DFT results

Ni2Si [P-62m]
functional: r²SCAN
majority-minus-minority spin polarisation of the current: 0.00 %
lowest intraband plasma frequency over all polarization directions: 3.57 eV
intraband plasma frequency maximised over crystal directions: 4.80 eV
ρλ product: 14.8 10⁻¹⁶ Ω m²
ρ × λ (best axis): 9.5 10⁻¹⁶ Ω m²
ρλ along the worst axis: 20.4 10⁻¹⁶ Ω m²